Calculated properties

Calculations on rhombohedral In<sub>31</sub>SbO<sub>48</sub> (space group R3) with r2SCANh yield an E<sub>form</sub> of -1.8 eV/atom.